{"compound": "PdHgIn4", "space_group": "Fd-3m", "method": "r²SCAN", "electronic DOS in a window of about ±0.4 eV centered on the Fermi energy [states/eV per atom]": 0.344, "total energy with respect to the P4/mmm-ordered phase [meV per atom]": 0.982}